GdAl23Si6O48 in Pm was studied in r2SCAN meta-GGA, where its atomic volume equals 9.6 Å3/atom. Within r2SCAN meta-GGA, Ta2Nb2BiSe in Pmma is found to have an atomic volume of 21.6 Å3/atom. Within r2SCAN meta-GGA, CuMg4Zn12Be2AlTe20 in P1 is found to have an atomic volume of 28.8 Å3/atom. Within HSEsol, CsRbWMo2Tc3Sb3Se3 in P21/m is found to have an atomic volume of 26.1 Å3/atom. Within r2SCAN meta-GGA, ZrOsB in P-62m is found to have an atomic volume of 13.4 Å3/atom. Cu2RhSiSe4 in I-42m was studied in HSE06 hybrid DFT, where its atomic volume equals 21.5 Å3/atom. K2CuGaS3 in C2/m was studied in r2SCANh, where its atomic volume equals 26.8 Å3/atom. Li2OsSi in I4/mmm was studied in r2SCAN meta-GGA, where its atomic volume equals 15.8 Å3/atom. PbCuO2 in Imma was studied in r2SCAN+U, where its atomic volume equals 14.2 Å3/atom. WPd2Ag in P6_3/mmc was studied in r2SCAN meta-GGA, where its atomic volume equals 15.7 Å3/atom. Within r2SCANh, Mg16TcAs7N24 in Pm is found to have an atomic volume of 12.1 Å3/atom. Within r2SCAN meta-GGA, ZnBeSe2 in I-42d is found to have an atomic volume of 19.8 Å3/atom. LiBeGa4As5 in I-4 was studied in r2SCAN meta-GGA, where its atomic volume equals 20.3 Å3/atom. Within r2SCAN meta-GGA, CaY12Zr2MoO24 in P-1 is found to have an atomic volume of 14.7 Å3/atom. Ba2HfO4 in I4/mmm was studied in r2SCAN meta-GGA, where its atomic volume equals 16.7 Å3/atom. BaLaH2OCl in P4/nmm was studied in r2SCAN+rVV10, where its atomic volume equals 19.2 Å3/atom.